Calculated properties

When Zr2AgGa (#123) is calculated with r2SCAN, the ΔH_f is -0.33 eV per atom.
When CaYAgSSe2 (#63) is calculated with PBEsol, the ΔH_f is -1.53 eV per atom.
We ran vdW-DF3-opt2 on Ba4N2HBr (#166) and found that its ΔH_f is -1.05 eV per atom.
We ran r2SCAN on Mg2HgO3 (#129) and found that its ΔH_f is -1.98 eV per atom.
We ran r2SCAN+rVV10 on NbSi (#62) (remark: doubtful: it includes the strain energy of another functional's geometry) and found that its ΔH_f is -0.60 eV per atom.
When Zr2Mo (#164) is calculated with BEEF-vdW, the ΔH_f is 0.06 eV per atom.
We ran PBEsol on YPd2Al3 (#191) and found that its ΔH_f is -0.87 eV per atom.
We ran LDA on AgLiIn2Se4 (#82) (remark: doubtful: it includes the strain energy of another functional's geometry) and found that its ΔH_f is -0.58 eV per atom.
We ran PBEsol on BiSbF6 (#38) and found that its ΔH_f is -2.33 eV per atom.
When La2NiGa (#38) is calculated with HSE06 (remark: doubtful: it includes the strain energy of another functional's geometry), the ΔH_f is -0.44 eV per atom.
When Sc2Te3 (R-3c) is calculated with LDA, the ΔH_f is -1.22 eV per atom.
When SrCaZn (#129) is calculated with mBEEF, the ΔH_f is -0.09 eV per atom.
When Rh2CuGe (#225) is calculated with rev-vdW-DF2, the ΔH_f is -0.23 eV per atom.
We ran PBEsol on NiGaAs (#216) and found that its ΔH_f is -0.31 eV per atom.
We ran r2SCAN on Li3Lu2ScS6 (#162) and found that its ΔH_f is -2.05 eV per atom.
When YNiGa (P-6m2) is calculated with PBEsol, the ΔH_f is -0.61 eV per atom.